Computed values

compound & case & method & remark & result \\
\hline
single He atom on freestanding 1L h-BN with one V_N defect & the relaxed defect's two sides differ, and one is called the upper, in its physisorption well on the upper side & r2SCAN+rVV10 & - & height above the sheet's mid-plane 2.88 Å; lateral distance from the defect's centre 2.21 Å; Bader charge of He 0.00 e; shortest distance from the guest He to the sheet's B 3.32 Å; shortest distance from the guest He to the sheet's N 3.28 Å; largest displacement of an atom of the sheet 0.01 Å \\
single Se atom on freestanding 1L h-BN with one V_N defect & the relaxed defect's two sides differ, and one is called the upper, at the transition state for passing through & r2SCAN+rVV10 & - & height above the sheet's mid-plane 0.06 Å; Bader charge of Se -1.25 e; magnetic moment in the PAW sphere of Se 0.01 μB; shortest distance from the guest Se to the sheet's B 1.82 Å; largest displacement of an atom of the sheet 1.74 Å; deformation energy of the sheet 3.61 eV \\
one Sb atom on a free-standing 1H-MoTe₂ sheet with an O impurity on one Te site of the upper surface & where it lands from above & r2SCAN+rVV10 & this method missed its lab check & height above the sheet's mid-plane 4.04 Å \\
one Fe atom on free-standing monolayer 1H-MoSe2 with O in place of one Se of the upper face & at the transition state for passing through & r2SCAN+rVV10 & - & height above the sheet's mid-plane -0.01 Å; Bader charge of Fe 0.52 e; Hirshfeld moment of Fe 1.90 μB; net spin moment 2 μB; shortest Fe-O distance 2.12 Å; shortest Fe-Mo distance 2.26 Å \\
one Na atom on free-standing monolayer 1H-MoS2 with two neighbouring S vacancies in the upper face & where it lands from above & r2SCAN+rVV10 & this method missed its lab check & height above the sheet's mid-plane 2.81 Å \\
one Fe atom on a free-standing octahedral (1T) SnS₂ monolayer missing one S atom from its upper face & at the transition state for passing through & r2SCAN+rVV10 & - & height above the sheet's mid-plane 0.26 Å; Bader charge of Fe 0.48 e; Hirshfeld moment of Fe 1.79 μB; net spin moment 2 μB; shortest Fe-S distance 2.09 Å; shortest Fe-Sn distance 2.41 Å \\
isolated Hf atom on defective free-standing ML InSe (one V_Se, upper face) & where it lands from below & r2SCAN+rVV10 & this method missed its lab check; the atom pulls one of the sheet's from its place & height above the sheet's mid-plane -3.13 Å \\
one Al atom on free-standing monolayer 1H-MoS2 with O in place of one S of the upper face & where it lands from below & r2SCAN+rVV10 & this method missed its lab check & height above the sheet's mid-plane -3.32 Å \\
one Sb atom on free-standing monolayer 1H-WS2 with one S vacancy in the upper face & where it lands from above & r2SCAN+rVV10 & this method missed its lab check & height above the sheet's mid-plane 2.08 Å \\
one Sc atom on a free-standing octahedral (1T) PtSe₂ monolayer missing one Se atom from its upper face & where it lands from above & r2SCAN+rVV10 & this method missed its lab check & height above the sheet's mid-plane 1.19 Å \\
one Mg atom on free-standing monolayer 1H-WSe2 with a vacancy of one W and three of its Se neighbours (cut from the upper face) & at the transition state for passing through & r2SCAN+rVV10 & - & height above the sheet's mid-plane -0.40 Å; Bader charge of Mg 1.60 e; Hirshfeld moment of Mg 0.02 μB; net spin moment 0 μB; shortest Mg-Se distance 2.46 Å; shortest Mg-W distance 3.07 Å \\
isolated Cu atom on defective free-standing ML 1H-WS₂ (one V_S, upper S sublayer) & where it lands from above & r2SCAN+rVV10 & this method missed its lab check & height above the sheet's mid-plane 1.81 Å \\
one Mo atom on free-standing monolayer 1H-WSe2 with one W vacancy & where it lands from below & r2SCAN+rVV10 & this method missed its lab check & height above the sheet's mid-plane -2.40 Å \\
one Rh atom on a free-standing 1H-MoSe₂ sheet with an O impurity on one Se site of the upper surface & at the transition state for passing through & r2SCAN+rVV10 & - & height above the sheet's mid-plane 1.02 Å; Bader charge of Rh 0.15 e; Hirshfeld moment of Rh 0.17 μB; net spin moment 1 μB; shortest Rh-O distance 2.02 Å; shortest Rh-Se distance 2.36 Å \\
one Ni atom on a free-standing 1H-WSe₂ sheet with an isolated W vacancy & where it lands from above & r2SCAN+rVV10 & this method missed its lab check & height above the sheet's mid-plane 0.23 Å \\
single Pt atom on a free-standing 1H-MoS₂ sheet one layer thick, with one S vacancy on its upper face, stretched 6% biaxially & where it lands from above & r2SCAN+rVV10 & this method missed its lab check & height above the sheet's mid-plane 1.62 Å \\
one Pt atom on a free-standing 1H-MoSe₂ sheet with an O impurity on one Se site of the upper surface & at the transition state for passing through & r2SCAN+rVV10 & - & height above the sheet's mid-plane -0.52 Å; Bader charge of Pt -0.36 e; Hirshfeld moment of Pt 0.01 μB; net spin moment 0 μB; shortest Pt-Se distance 2.38 Å; shortest Pt-Mo distance 2.49 Å \\
isolated Sn atom on defective free-standing ML 1H-WS₂ (one V_S, upper S sublayer) & where it lands from above & r2SCAN+rVV10 & this method missed its lab check & height above the sheet's mid-plane 2.36 Å \\
one Pt atom on free-standing monolayer 1H-MoTe2 with O in place of one Te of the upper face & at the transition state for passing through & r2SCAN+rVV10 & - & height above the sheet's mid-plane -2.74 Å; Bader charge of Pt -0.46 e; Hirshfeld moment of Pt 0.00 μB; net spin moment 0 μB; shortest Pt-Te distance 2.47 Å; deformation energy of the sheet 0.78 eV \\
one Ga atom on free-standing monolayer GaSe with one Se vacancy in the upper face & at its deepest site & r2SCAN+rVV10 & - & height above the sheet's mid-plane 1.56 Å; Bader charge of Ga 0.08 e; Hirshfeld moment of Ga 0.25 μB; net spin moment 1 μB; shortest Ga-Ga distance 2.36 Å \\
one Ca atom on free-standing monolayer h-BN with a 21.8° tilt boundary of pentagons and heptagons, with N-N bonds & at the transition state for passing through & r2SCAN+rVV10 & - & height above the sheet's mid-plane -0.14 Å; Bader charge of Ca 1.48 e; Hirshfeld moment of Ca 0.00 μB; net spin moment 0 μB; shortest Ca-N distance 2.08 Å; shortest Ca-B distance 2.42 Å \\
one Cu atom on free-standing monolayer 1H-WSe2 with O in place of one Se of the upper face & where it lands from below & r2SCAN+rVV10 & this method missed its lab check & height above the sheet's mid-plane -2.99 Å \\
Sb adatom on free-standing 1H-MoS₂ monolayer with a MoS_3 vacancy cut from the upper face, one Mo removed with three of its S neighbours & where it lands from above & r2SCAN+rVV10 & this method missed its lab check & height above the sheet's mid-plane 1.77 Å \\
one Al atom on free-standing monolayer 1H-WS2 with O in place of one S of the upper face & where it lands from below & r2SCAN+rVV10 & this method missed its lab check & height above the sheet's mid-plane -3.36 Å \\